Computed values

Q: What does r2SCAN give for O interstitial in amorphous In-Ga-O (In:Ga = 2:1) (charge 0, as a peroxide ion, with O bonded to In at 2.26 Å, In at 2.35 Å, and O bonded to Ga at 1.93 Å, In at 2.21 Å, In at 2.40 Å) (remark: a learned potential made the glass)?
A: The d(O–O) is 1.488 Å, the highest harmonic wavenumber of the defect with the host atoms frozen is 837 1/cm and the average Bader charge of those O atoms is -0.73 e.

Q: What does r2SCAN give for O_i in a-In-Ga-Zn-O (In:Ga:Zn = 10:1:1) (charge 0, as a peroxide ion, with O bonded to In at 2.28 Å, In at 2.28 Å, and O bonded to Ga at 1.92 Å, In at 2.23 Å, In at 2.60 Å) (remark: a learned potential made the glass)?
A: The d(O–O) is 1.516 Å, the highest harmonic wavenumber of the defect with the host atoms frozen is 845 1/cm and the average Bader charge of those O atoms is -0.73 e.